Calculations on C substituting for N in ScAlN2 (R-3m) (1 in 14) with PET-OMat-S (machine-learned potential) yield a substitution energy of 3.72 eV.
With PBEsol, we obtain for a CrN(11-20) slab (P-6m2, hexagonal) (5.3 Å film) (remark: doubtful) an E_surf of 2.96 J m-2.
Calculations on an AlGaAs2(010) slab (Cm, monoclinic) (11.9 Å film) with optB88-vdW yield a computed minimum direct band gap of 1.670 eV.
With MACE-MPA-0+D3(BJ) (machine-learned potential), we obtain for Ga8Se5S3 (P3m1, trigonal) an E_form of -0.64 eV per atom.
With HSE06, we obtain for a sheet of ScAgP2S6 (P-31c) (2 layers) a computed band-gap energy of 3.06 eV.
With rev-vdW-DF2, we obtain for a sheet of MoSeTe (Cm, monoclinic) (1 layer) (remark: doubtful) an ionization potential of 4.99 eV.
With PBEsol, we obtain for a WMoSi4(100) slab (C2/m, monoclinic) (7.9 Å film) a WF of 4.57 eV.
With optB88-vdW, we obtain for a B2 FeRh(110) slab (12.8 Å film) a density of states within about 0.2 eV of the Fermi energy of 0.912 states/eV per atom, a spin polarization near EF of -72.04 % and a largest atomic spin magnetic moment of 3.294 Bohr magnetons.
With revTPSS, we obtain for a MgZnO2(100) slab (Pmmn, orthorhombic) (6.1 Å film) (remark: doubtful: it includes the strain energy of another functional's geometry) an E_surf of 1.21 J m-2.
With PBEsol, we obtain for the point defect P_As (site 1 of 2) in Al4NAs2Sb (Pmm2, orthorhombic) (1 in 8) a density of states within about 0.4 eV of the Fermi energy of 0.102 states/eV per atom.
Calculations on a sheet of GeSb2Se4 (R3m, rhombohedral) (1 layer) with rev-vdW-DF2 yield an energy of cleavage of 0.37 J m-2.
Calculations on a TaCu(10-10) slab (R-3m, rhombohedral) (6.4 Å film) with SevenNet-0 (machine-learned potential) yield an E_surf of 1.42 J m-2.
With PBE, we obtain for the (100) surface of YInN2 (P4/nmm) (3.4 Å film) an electron affinity (EA) of 3.36 eV.
Calculations on a NbW(100) slab (Cmmm, orthorhombic) (9.6 Å film) with PBE yield a WF of 3.79 eV.
With PBEsol, we obtain for a TiZnTe4(100) slab (P2/m, monoclinic) (17.7 Å film) a mean distance to the closest neighbouring atom of 2.713 angstrom, a film thickness measured between the outermost atomic centers of 15.29 angstrom and a shortest nearest-neighbor distance of 2.655 angstrom.
With r2SCAN, we obtain for the point defect P_Ge in SnGeSi6 (P-42m, tetragonal) (1 in 4) (remark: doubtful: it includes the strain energy of another functional's geometry) a substitution energy of 0.44 eV.
With LDA, we obtain for a Sn5C4Ge(11-20) slab (R3m, rhombohedral) (7.5 Å film) (remark: doubtful: it includes the strain energy of another functional's geometry) an E_surf of 1.32 J m-2.
With HSEsol, we obtain for a Cd2SeTe(11-20) slab (P3m1, trigonal) (6.8 Å film) a computed band-gap energy of 2.41 eV.
Calculations on V6HgGe (Pm-3) with r2SCAN (remark: doubtful) yield a density of states within about 0.4 eV of the Fermi energy of 1.316 states/eV per atom.
With revPBE+D3(BJ), we obtain for the point defect P_O (site 1 of 2) in PbAl2SnO6 (R3, rhombohedral) (16.7% P) a computed largest gap near EF of 0.704 eV and a computed electronic gap between occupied and empty levels of 0.000 eV.
With LDA, we obtain for a hexagonal WN(11-20) slab (P-6m2, hexagonal) (10.0 Å film) a density of states within about 0.2 eV of the Fermi energy of 0.463 states/eV per atom.
With PBE, we obtain for LaY5Nb2O14 (C2/m, monoclinic) a computed band-gap energy of 2.97 eV.
Calculations on the (11-20) surface of MgBC (P-6m2) (7.1 Å film) with PBE yield a WF of 3.35 eV.
Calculations on HfSi2N4 (R3m, rhombohedral) with AM05 yield a cell volume per atom of 10.0 Å^3/atom.